First-principles data

At the PBEsol level, the (211) surface of Ni3AuN [Pm-3m] shows a surface energy of 1.96 J/m2.
At the HSE06 with spin-orbit coupling where it matters, over all directions level, Ca$_{7}$MgCd$_{2}$O$_{10}$ [Cm, #8] (carriers: electrons) shows an electron effective mass of 0.41 m_e.
According to r2SCAN, the neutral point defect V$_{O}$ in double perovskite Ba$_{2}$LuNbO$_{6}$ has a change of the net moment by a vacancy of 0.00 μB.
According to derived from HSE06, and from a hydrogen-like model (on r²SCAN+rVV10's band mass), and from the study of a defect (r²SCAN+rVV10, against HSE06's band edges), the point defect N$_{C}$ in BaSrC$_{3}$ [Cm, #8] has a formation energy of the ionised donor at the conduction-band bottom of 0.38 eV.
According to r2SCAN, CsPd$_{2}$As$_{2}$ [Cmcm, #63] has a volume of 26.7 Å³/atom.
According to DD-RSH-CAM with spin-orbit coupling, KSbF$_{5}$ [P1, #1] has a computed excess of the least direct gap over the band gap by DD-RSH-CAM of 0.06 eV.
According to the study of doping limits (r²SCAN, against HSE06's band edges), MgCd2ZnS4 [Pc] has a p-type doping limit above the valence-band top of 0.11 eV and a n-type doping limit below the conduction-band bottom of -0.33 eV.
At the r2SCAN level, the (013) surface of HfFeAs [Pnma] shows a work function of 3.92 eV.
According to r²SCANh, Ga$_{15}$TiSn$_{7}$IrO$_{40}$ [P1, #1] has a magnetic moment of 0.00 μB/atom.
According to r2SCAN, Hf$_{3}$P$_{2}$N$_{2}$ [R-3m, #166] has a density of 9.52 g/cm³, an energy above competing phases of -51 meV/atom, a cohesive energy of 6.68 eV/atom and a states at Fermi level of 0.12 per eV per atom.
At the r2SCAN level, AgCdF3 [No. 62] shows a shear modulus of 16 GPa and a Young's modulus of 45 GPa.
According to r²SCAN with spin-orbit coupling, 2H-MoTe2 [P63/mmc] (temperature: 300, doping: 20) has a conductivity mass with 10²⁰ electrons per cm³ at 300 K of 0.61 mₑ, a peak power factor with electrons at 300 K for 10 fs of 25.9 μW/(cm K²), a peak power factor with electrons at 300 K for 10 fs along the best axis of 27.4 μW/(cm K²), a conductivity mass with 10²⁰ holes per cm³ at 300 K of 1.20 mₑ, a peak power factor with holes at 300 K for 10 fs of 11.8 μW/(cm K²) and a peak power factor with holes at 300 K for 10 fs along the best axis of 15.7 μW/(cm K²).